Computed values

r2SCAN+rVV10 predicts that V2O5 (C2/m, no. 12) has a nearest neighbours (V–O) of 1.58 Å.

r2SCAN with spin–orbit coupling gives mobile holes (h⁺) in ZrIrBi (F-43m, no. 216) (remark: The undoped crystal's own electrons and holes change the coefficient by 10 μV/K or more up to 10¹⁸ per cm³ at 600 K and up to 10¹⁹ at 900 K, and the second set's often at heavier doping and lower temperature too. Those values, of which some even have their sign reversed, hang on the gap, and on giving electrons and holes the same relaxation time. HSE06 gives these bands a gap of 0.77 eV) a highest power factor over relaxation time (300 K) of 13 ×10¹⁰ W/(m K² s), a highest power factor over relaxation time (600 K) of 39 ×10¹⁰ W/(m K² s) and a highest power factor over relaxation time (900 K) of 71 ×10¹⁰ W/(m K² s).

r2SCAN with spin–orbit coupling gives mobile holes (h⁺) in Pb4Zr3TiO12 (P1, no. 1) a Seebeck coefficient at 900 K (doping 1e+18 per cm³) of 707 μV/K, a Seebeck coefficient at 900 K (doping 1e+19 per cm³) of 509 μV/K, a Seebeck coefficient at 900 K (doping 1e+20 per cm³) of 311 μV/K and a Seebeck coefficient at 900 K (doping 1e+21 per cm³) of 120 μV/K.

r2SCAN+rVV10 and r2SCAN predicts that PNF2 (Cmc21, no. 36) has a largest longitudinal e of 0.29 C/m², a largest longitudinal d of 4.4 pC/N, a largest shear d of 6.1 pC/N, a size of hydrostatic d of 0.1 pC/N, a largest longitudinal g of 98.6 mV m/N and a largest thickness coupling k2 of 2.4 %.

DFT-r2SCAN predicts that CaCu5-type YNi5 has a mean phonon frequency (Y) of 136 cm-1 and a mean phonon frequency (Ni) of 197 cm-1.

DFT-r2SCAN gives Cd2Ge2AsP3 (C2, no. 5) (remark: signs depend on the cell's orientation) an electrons' part of the Pockels coefficient (r61) of 3.81 pm/V, an electrons' part of the Pockels coefficient (r43) of -3.85 pm/V, an electrons' part of the Pockels coefficient (r12) of 3.79 pm/V, an electrons' part of the Pockels coefficient (r32) of -3.79 pm/V, an electrons' part of the Pockels coefficient (r41) of -2.98 pm/V and an electrons' part of the Pockels coefficient (r52) of -2.88 pm/V.

DFT-r2SCAN gives Li2W2O7 (P-1) a rms displacement at 298 K (Li, a) of 0.127 Å, a rms displacement at 298 K (Li, b) of 0.113 Å, a rms displacement at 298 K (Li, c) of 0.141 Å, a rms displacement at 298 K (W, a) of 0.075 Å, a rms displacement at 298 K (W, b) of 0.081 Å and a rms displacement at 298 K (W, c) of 0.092 Å.

DFT-r2SCAN gives NaZn(CO3)(OH) (Pc, no. 7) a largest Pockels coefficient of 3.36 pm/V, a largest n3r of 14.3 pm/V and a largest n3r over the permittivity along the field of 1.88 pm/V.